We ran DFT-PBE on orthorhombic Re2P [No. 62] and found that its enthalpy of formation is -0.30 eV per atom. When monoclinic CuSe2S7 [No. 5] is calculated with DFT-PBE, the enthalpy of formation is 0.02 eV per atom. We ran DFT-r2SCAN on hexagonal SrNb3O6 [No. 189] and found that its enthalpy of formation is -2.87 eV per atom. When hexagonal BaVSe3 [P63/mmc] is calculated with DFT-PBE, the enthalpy of formation is -1.22 eV per atom. When trigonal KBa3Sn3Cl13 [No. 143] is calculated with HSEsol, the enthalpy of formation is -1.91 eV per atom. When tetragonal lead bismuth oxyiodide (PbBiO2I) [No. 129] is calculated with DFT-HSE06, the enthalpy of formation is -0.98 eV per atom. When Cs2BaTa2O7 [I4/mmm] is calculated with DFT-r2SCAN, the enthalpy of formation is -2.95 eV per atom. We ran DFT-PBE on double perovskite La2FeCrO6 [No. 148] and found that its enthalpy of formation is -2.58 eV per atom. When Li3Y3GaAl2 [P-62m] is calculated with DFT-PBE, the enthalpy of formation is -0.30 eV per atom. We ran rev-vdW-DF2 on rhombohedral rubidium chlorate (RbClO3) [No. 160] and found that its enthalpy of formation is -0.84 eV per atom. Measurements on it find a formation enthalpy of -392 kJ/mol (298 K). We ran DFT-r2SCAN on hexagonal KLi3Eu2P3 [No. 187] and found that its enthalpy of formation is -1.00 eV per atom. When tetragonal Sr2VH2O2 [No. 139] is calculated with DFT-r2SCAN, the enthalpy of formation is -1.74 eV per atom. When triclinic ScV3O6 [No. 1] is calculated with r2SCAN+U, the enthalpy of formation is -2.85 eV per atom. When orthorhombic K2MnN2H2 [No. 72] is calculated with DFT-r2SCAN, the enthalpy of formation is -0.30 eV per atom. We ran DFT-PBE on tetragonal BaAl2Te4 [No. 125] and found that its enthalpy of formation is -0.91 eV per atom. When cubic Cs2TlMoF6 [No. 225] is calculated with DFT-r2SCAN, the enthalpy of formation is -2.70 eV per atom.